DFT results

The reaction N-H* + AlMe3 → N-AlMe2* + CH4 (first ligand exchange) on Si(100)-(2×1), with one NH2 and one H on each dimer, and every NH2 on the same side of the row (1.18 nm² cell) was studied in transition-state theory on HSE06-D3(BJ)//r2SCAN+rVV10 (remark: r2SCAN+rVV10 missed its lab check on barriers), where its log10 of the rate of crossing the barrier in s⁻¹ (from the gas at 1 Torr, per free site, 300 °C) equals 1.7, its log10 of the rate of crossing the barrier in s⁻¹ (from the gas at 1 Torr, per free site, 400 °C) equals 1.3, its log10 of the rate constant of crossing the barrier in s⁻¹ (from the adsorbed state, 100 °C) equals -1.2, its log10 of the rate constant of crossing the barrier in s⁻¹ (from the adsorbed state, 200 °C) equals 1.8, its log10 of the rate constant of crossing the barrier in s⁻¹ (from the adsorbed state, 300 °C) equals 3.7 and its log10 of the rate constant of crossing the barrier in s⁻¹ (from the adsorbed state, 400 °C) equals 5.0.
Within transition-state theory on HSE06-D3(BJ)//r2SCAN+rVV10, the reaction O-AlMe2* + NH2 → O-AlMe(CH2)* + NH3 (hydrogen abstraction by a radical; following O-H* + AlMe3 → O-AlMe2* + CH4; the grafted Al is bonded to one O and one OH of the surface) on α-cristobalite SiO2(101) surface with 4.9 single silanol groups/nm² (1.63 nm² cell) (remark: not checked against measurements; depends by tenths of an eV on whether the radical is hydrogen-bonded; depends on whether the radical takes a hydrogen bond) is found to have a log10 of the rate of crossing the barrier in s⁻¹ (from the gas at 1 Torr, per free site, 100 °C) of 3.8, a log10 of the rate of crossing the barrier in s⁻¹ (from the gas at 1 Torr, per free site, 200 °C) of 3.5, a log10 of the rate of crossing the barrier in s⁻¹ (from the gas at 1 Torr, per free site, 300 °C) of 3.3, a log10 of the rate of crossing the barrier in s⁻¹ (from the gas at 1 Torr, per free site, 400 °C) of 3.2, a log10 of the rate constant of crossing the barrier in s⁻¹ (from the adsorbed state, 100 °C) of 10.3 and a log10 of the rate constant of crossing the barrier in s⁻¹ (from the adsorbed state, 200 °C) of 10.6.
The etch step (*Ge)2(*GeCl)SiCl + HCl(g) → (*Ge)(*GeCl)SiCl2 + *GeH (HCl breaking the Si-Ge back bond) on Si0.5Ge0.5(100)-2×1 with one Cl saturating the dangling bond of each dimer atom (at the Si that starts bonded to Cl at 2.04, Ge at 2.38, Ge at 2.39 and Ge at 2.46 Å, whose 2.38 Å bond breaks, 1.22 nm² cell) was studied in transition-state theory on HSE06-D3(BJ)//r2SCAN+rVV10 (remark: r2SCAN+rVV10 missed its lab check on barriers; one random arrangement of the alloy), where its log10 of the rate of crossing the barrier in s⁻¹ (from the gas at 1 Torr, per free site, 25 °C) equals -23.4, its log10 of the rate of crossing the barrier in s⁻¹ (from the gas at 1 Torr, per free site, 250 °C) equals -12.2, its log10 of the rate of crossing the barrier in s⁻¹ (from the gas at 1 Torr, per free site, 600 °C) equals -6.1, its log10 of the rate constant of crossing the barrier in s⁻¹ (from the adsorbed state, 25 °C) equals -17.3 and its log10 of the rate constant of crossing the barrier in s⁻¹ (from the adsorbed state, 250 °C) equals -5.1.